Crystal	Symmetry	Functional	Result
La2In8Al	#123	r²SCAN	n(La 5d) per atom summed over filled states 2.4; centroid of the occupied La 5d PDOS (EF = 0) -2.34 eV; n(La 4f) per atom summed over filled states 0.2; centroid of the occupied La 4f PDOS (EF = 0) -1.14 eV; n(In 5s) per atom summed over filled states 1.2; centroid of the occupied In 5s PDOS (EF = 0) -5.17 eV
NaBa4Sb3O	#140	r2SCAN+rVV10	n(Ba 5p) per atom summed over filled states 5.9; occupied Ba 5p band center relative to the valence band maximum -13.29 eV; n(Sb 5s) per atom summed over filled states 1.8; occupied Sb 5s band center relative to the valence band maximum -8.26 eV; n(Sb 5p) per atom summed over filled states 4.5; occupied Sb 5p band center relative to the valence band maximum -1.39 eV
EuIr4In2Ge4	#121	r²SCAN	n(Eu 5d) per atom summed over filled states 1.8; occupied Eu 5d band center relative to the valence band maximum -3.58 eV; n(Eu 4f) per atom summed over filled states 6.8; occupied Eu 4f band center relative to the valence band maximum -0.22 eV; n(Ir 5d) per atom summed over filled states 8.1; occupied Ir 5d band center relative to the valence band maximum -3.28 eV
EuRh2Si2	I4/mmm	r²SCAN	n(Eu 5d) per atom summed over filled states 1.8; centroid of the occupied Eu 5d PDOS (EF = 0) -3.60 eV; n(Eu 4f) per atom summed over filled states 6.7; centroid of the occupied Eu 4f PDOS (EF = 0) -0.39 eV; n(Rh 4d) per atom summed over filled states 8.3; centroid of the occupied Rh 4d PDOS (EF = 0) -3.35 eV